Calculated properties

Crystal & Space group & System & Functional & Result \\
\hline
CoAlCl6 & C2 & sheet, 2 layers & HSE06 & EA 4.97 eV \\
AlGaN$_{2}$ & Pna2$_{1}$ & - & PBEsol & theoretical electronic band gap 2.99 eV \\
Co$_{2}$NiPd & Pmm2 & - & LDA & DOS near E$_{F}$ (about ±0.4 eV) 1.134 states/eV per atom; spin polarisation of the electronic states near the Fermi level -67.56 %; highest spin moment of any atom 1.746 μ_B; orbital magnetic moment μ$_{L}$ of the most magnetic species 0.087 μ_B \\
Fe$_{3}$Sn & - & slab cut parallel to the (10$\bar{1}$0) plane, thickness of about 9 Å, with substitution of the outermost Sn by Pb & MS-PBEl & work function Φ 4.23 eV \\
CsIO$_{6}$Ti(11$\bar{2}$0) & P312 & 10.4 Å slab & HISS+SOC & theoretical minimum direct energy gap 4.795 eV \\
WC-type TeZr & - & lead substituting for zirconium (Pb$_{Zr}$), 1/18 substitution & PBEsol & substitutional energy 3.16 eV \\
Ni$_{8}$Ta$_{5}$(10$\bar{1}$1) & R$\bar{3}$m & 4.1 Å slab & HSE06 & work function Φ 4.58 eV \\
SrLa2AlO & P4/mmm & neutral O vacancy, 30-atom cell, from the pure elements & SevenNet-l3i5 (machine-learned potential) & formation energy 6.28 eV \\
Sc$_{3}$Sn(111) & Pm$\bar{3}$m & 10.3 Å slab & PBEsol & surface energy σ 1.22 J/m2 \\
Ir4Ni2Pd3 & Immm & - & PET-OMat-S (machine-learned potential) & E$_{form}$ 0.10 eV atom⁻¹ \\
Al$_{5}$Ir$_{4}$Rh & P4/mmm & - & r²SCAN & volume 13.4 Å^3/atom \\
BaCoO$_{8}$S$_{2}$ & R$\bar{3}$ & neutral cobalt vacancy (V$_{Co}$), 48 atoms per supercell & PBEsol & net spin magnetic moment per cell 11 μ_B; highest spin moment of any atom 2.837 μ_B \\